Simulation summary

Compound  Symmetry  Case  Functional  Remark  Result
perovskite CaTiO3 with 1 Sn for Ti in 8 formula units  -  stress-free  GGA-PBEsol  not checked against measurements  E − 0.875 E(perovskite CaTiO3) − 0.125 E(perovskite CaSnO3) 23.5 meV per formula unit
unsupported 6-cation-layer (001) slab cleaved from ferroelectric o-Hf0.5Zr0.5O2 (Pca21)  -  after uptake of 1 HF on each of the two surfaces of a 26 Å² cell, polar axis [001], Hf and Zr occupying alternate planes, face polarity assigned from the original cut  one-shot HSE06 on r²SCAN+rVV10 orbitals and geometries  not checked against measurements; the film left that phase as it relaxed, and what it became depends on the search  slab energy in excess of the bulk crystal and free HF at 0 K, divided by the total area of both surfaces 0.353 J/m^2; ΔE vs. bulk m-phase (P21/c) and free HF at 0 K 163.8 meV per cation
OH/NH-covered β-Si3N4(0001), with 6.0 OH nm⁻² and 6.0 NH nm⁻²  -  reaction C4H12NSi* + H2O → C4H13NOSi + H* at a full inhibitor layer of bis(dimethylamino)dimethylsilane (bound by SiMe2(NMe2)2 + H* → SiC4H12N* + C2H7N; 2.0 per nm²), 1.50 nm² surface unit cell, gas-phase pressure of 10 Pa  transition-state theory on HSE06-D3(BJ)//r²SCAN+rVV10  r2SCAN+rVV10 missed its lab check on layers' densities and losses; the slab has a lower form  log10(net TOF / s⁻¹) at 150 °C, without competing reactions -14.9; log10(net TOF / s⁻¹) at 250 °C, without competing reactions -12.2; log10(net TOF / s⁻¹) at 350 °C, without competing reactions -10.3; log10(net TOF / s⁻¹) at 450 °C, without competing reactions -9.0
amorphous Si3N4 film surface (4.3 NH2/nm² and 4.3 NH/nm²) against amorphous SiO2 film surface (4.1 OH/nm²)  -  initial uptake of tricarbonyl(trimethylenemethane)ruthenium after the inhibitor acetic acid (100 Pa; a layer with a one-molecule gap in each cell wherever it stays), partial pressure of the precursor: 10 Pa  transition-state theory on r²SCAN+rVV10 (no better than guessing on published processes)  this method missed its lab check on sticking probabilities; first steps on ideal surfaces, not a film's selectivity; one patch of a glass that a learned potential made; the limits are for a further step that takes 1 s or no time; the reference surface relaxed to a lower form; the slab has a lower form; this approach missed its lab check on selectivity; uptake on Si3N4 may be too low  lower-bound log₁₀ uptake-rate ratio, Si3N4/SiO2, at 150 °C -2.2; lower-bound log₁₀ uptake-rate ratio, Si3N4/SiO2, at 250 °C -1.7; upper bound of the log10 uptake-rate ratio of Si3N4 to SiO2 at 150 °C 0.5; upper bound of the log10 uptake-rate ratio of Si3N4 to SiO2 at 250 °C 2.7
neutral He atom interacting with a neutral Ti atom in vacuum  -  collision treated classically, repulsive wall only, lowest state found, as a function of relative translational energy  scalar-relativistic CCSD(T)  not checked against measurements  cross section for momentum transfer at an energy of 100 eV 1.24 Å²; cross section for momentum transfer at an energy of 300 eV 0.575 Å²; cross section for momentum transfer at an energy of 1000 eV 0.215 Å²; cross section for momentum transfer at an energy of 3000 eV 0.0674 Å²
monoclinic zirconia  P21/c, no. 14  Pt_Zr defect, μi = μi(pure element) for every species  HSE  a hybrid suits this metal reservoir poorly; not checked against measurements  defect formation energy at mid-gap 10.44 eV; energetically most favorable charge state, Fermi level halfway between VBM and CBM 0.00 e; E_f(q = +2, EF = E_VBM) 9.46 eV; E_f(q = +1, EF = E_VBM) 9.51 eV; E_f(q = 0, EF = E_VBM) 10.44 eV; E_f(q = -2, EF = E_VBM) 16.27 eV
O on N's site in a stack of amorphous HfO2 and amorphous SiO2 between TiN(001) electrodes with 1.7 more O per nm²  -  4.2 Å inside the electrode from interface 1 (with the amorphous HfO2), at a site bonded to 6 Ti, 8.6×10¹³ per cm²  r²SCAN  one site in one model  distance from the O atom to its nearest bonded neighbour, Ti 2.14 angstrom; Bader partial charge of O -1.47 e
H-transfer step from adsorbed CHC(C)O to the Mo(111) surface, CHC(C)O* → CC(C)O* + H*  -  -  RPBE//rev-vdW-DF2  not checked against measurements  ΔE_rxn (species adsorbed separately) 0.46 eV
pristine (111) facet of Cu  -  ordered monolayer of the thiol C11H25NS (R-SH → RS* + ½ H2, R = 11-aminoundecyl), 5.21 molecules per square nanometre, with 2 in the computational cell  BEEF-vdW on rev-vdW-DF2 geometries  this kind of calculation missed its lab check; without the metal adatoms that real thiolates bind; such changes were mostly too negative  change in work function after coating (Δφ) -0.85 eV
wurtzite AlN with Zn on 4.17% of the cation sites and O on 4.17% of the anion sites  -  no applied stress, one SQS realization with cell contents Al46Zn2N46O2  GGA-PBEsol  the same calculation in HSE06 missed its lab check  calculated band-gap energy (counting any defect levels) 3.68 eV
wurtzite Al0.67Sc0.33N with Zn on 18.8% of the cation sites and compensating vacancies on 6.25% of the N sites  -  stress-free, one quasi-random Al23Sc16Zn9N45 cell, single domain  DFT-LDA  not checked against measurements  piezoelectric coefficient e33 2.58 C/m²; piezoelectric coefficient e31 -0.58 C/m²; piezoelectric coefficient e15 -0.17 C/m²; effective thin-film piezoelectric coefficient e31,f -2.64 C/m²
neutral Li atom interacting with a neutral Ni atom in vacuum  -  pair energy minus the sum of the isolated-atom energies, lowest state found  scalar-relativistic r²SCAN  not checked against measurements  pair interaction energy at an interatomic distance of 0.07 Å 10359.1 eV; pair interaction energy at an interatomic distance of 0.1 Å 6078.6 eV; pair interaction energy at an interatomic distance of 0.125 Å 4254.3 eV; pair interaction energy at an interatomic distance of 0.15 Å 3117.6 eV; pair interaction energy at an interatomic distance of 0.2 Å 1803.3 eV; pair interaction energy at an interatomic distance of 0.25 Å 1107.5 eV
the gas-phase dissociation MoOF4 → MoF4 + O  -  -  ωB97M-V//ωB97X-D3(BJ)  not checked against measurements; unsure, as CCSD(T) disagrees  bond cleavage energy at 0 K 5.57 eV
SiBCN glass (H atomic fraction 8%, model stoichiometry Si28B24N54C8H10)  -  reaction B-N + H2O → B-OH + H-N of one molecule with one B-N bond, at a typical 1.43 Å bond making B–N–B angles of 111° and 123°, target B bonded to 3 N, leaving N to 3 B  r²SCAN on r²SCAN+rVV10 geometries  not checked against measurements; the glass is a bond-switching model; this glass's gap and easiest reactions may be those of defects  energy of the molecular precursor state relative to the gas-phase molecule plus the empty glass -0.49 eV
(0001)-oriented α-Al2O3 with a hydroxylated surface (15.3 bridging OH sites/nm²)  -  ordered monolayer of the aminosilane C22H49NSi (O-H* + R-SiMe2(NMe2) → O-SiMe2R* + HNMe2, R = octadecyl), 3.41 molecules per square nanometre, with 2 in the computational cell  rev-vdW-DF2  this kind of calculation missed its lab check; such changes were mostly too negative  WF shift vs. uncoated substrate (flat-band vacuum-level step) 0.51 eV
In-Ga-Zn oxide (amorphous, 1:2:1 metal atomic ratio)  -  O atom (bonded to 1 In and 2 Ga; 2.48 Å from the defect) at an O vacancy holding one H (charge -1; as H on metal; the missing O was bonded to 1 In, 1 Ga and 1 Zn; nearest metals Ga at 1.7 Å, In at 2.1 Å, Zn at 2.5 Å, Ga at 2.9 Å and Ga at 3.1 Å)  r²SCAN  such values missed their lab check; a learned potential made the glass; it may ionize in a larger cell; metals trap two of the electrons, and in HSE06 such forms are almost never as stable as charge +1  C_Q (e²qQ/h) of ¹⁷O 5.27 MHz; quadrupolar asymmetry 0.19
bare anatase TiO2(101)  -  etch step *TiF + HF(g) → *TiF-F + H (on 1 O) (HF splitting its H-F bond; once the site has reacted with 1 HF), periodic surface cell, 1.16 nm² in area  HSE06-D3(BJ)//r²SCAN+rVV10  not checked against measurements  pre-reaction adsorption energy, negative for a bound state -0.71 eV; ΔE_rxn (separated reactants → product) 0.37 eV
gas-phase reaction Ti(NEtMe)4 → Ti(NEtMe)3 + NEtMe  -  -  a collision-limit estimate on PBE0-D3(BJ)  not checked against measurements  log10 of the upper limit to the high-pressure-limit rate constant (s⁻¹) at 200 °C -14.2; log10 of the upper limit to the high-pressure-limit rate constant (s⁻¹) at 300 °C -8.1; log10 of the upper limit to the high-pressure-limit rate constant (s⁻¹) at 400 °C -3.9
amorphous InGaZnO4 surface at a coverage of 6.9 OH per nm²  -  C atom (in C8H25N4Sn; bonded to 3 H and N; one of 8 alike) of reacted Sn(NMe2)4 (turned into C8H25N4Sn (with H from the slab, on Ga and O)), 0.86 nm⁻² coverage  r²SCAN ΔSCF on r²SCAN+rVV10 geometries  not checked against measurements; one small patch, and a learned potential made the glass; the surface is metastable, as it has a lower form; other products may be lower  C 1s CLS w.r.t. C coordinated to 3 H and 1 N in a free Sn(NMe2)4 molecule -0.20 eV; C 1s XPS binding energy shift due to initial-state effects, relative to C attached to 3 H and N in tetrakis(dimethylamino)tin (TDMASn) vapor 0.82 eV; final-state (screening) part of the C 1s shift (relative to C bonded to 3 H and N in gaseous Sn(NMe2)4) -1.02 eV
α-quartz silica  -  N_O defect  HSE  not checked against measurements  emission bandwidth at 300 K for electron capture by a center of charge 0 0.91 eV
single arsenic solute atom on a substitutional site 3.8 Å below the (100) surface of iridium  -  -  r²SCAN+rVV10 on rescaled rev-vdW-DF2 geometries  the same calculation in rev-vdW-DF2 missed its lab check on pure metals; the real surface reconstructs, unlike this one  ΔE_sub (As from AsH3(g) − 3/2 H2(g), Ir to Ir(s)) 0.99 eV
amorphous In-Ga oxide (In:Ga = 1:2)  -  O atom (bonded to 2 In and 2 Ga; 3.70 Å from the defect) at an O vacancy (charge +2; the missing O was bonded to 1 In and 2 Ga; nearest metals Ga at 2.1 Å, In at 2.1 Å, Ga at 2.2 Å, Ga at 2.6 Å and Ga at 3.4 Å)  r²SCAN  not checked against measurements; a learned potential made the glass; includes a lasting rearrangement of the glass; without the cell's charged background, about 0.2 eV higher per unit of positive charge; with the core hole its sign may differ  initial-state O 1s core-level binding energy shift relative to the O average in the defect-free film 0.53 eV; initial-state chemical shift of the O 1s XPS binding energy from the same atom's defect-free value 0.27 eV
gas-phase reaction SbCl2(NH2) → SbCl2 + NH2  -  -  a collision-limit estimate on ωB97M(2)//PBE0-D3(BJ)  not checked against measurements  log10 of the upper limit to the high-pressure-limit rate constant (s⁻¹) at 200 °C -14.1; log10 of the upper limit to the high-pressure-limit rate constant (s⁻¹) at 300 °C -8.6; log10 of the upper limit to the high-pressure-limit rate constant (s⁻¹) at 400 °C -4.8
gas-phase dissociative electron attachment e⁻ + SiEtF3 → SiF3⁻ + C2H5  -  -  CCSD(T)//ωB97X-D3(BJ)  not checked against measurements  thermodynamic threshold energy at 0 K 1.81 eV